We ran HISS on the V_Si–F_i pair in 4H-silicon carbide (at a cubic (k) Si lattice site, total spin moment 2 μB in the -1 charge state and 1 μB in the -2 charge state) (remark: the spin is unsure; such barriers missed their lab check, and real ones can be far lower) and found that its Marcus electron-capture barrier, q = -1 is 0.07 eV.
We ran r2SCAN on Rh_i in GaAs (gallium arsenide) (spin state with total moment 2 μB for defect charge +1 and 1 μB for defect charge 0) (remark: such barriers missed their lab check, and real ones can be far lower) and found that its Marcus electron-capture barrier, q = +1 is 0.06 eV and its nonradiative hole capture barrier in the Marcus approximation, charge state 0 before capture is 0.25 eV.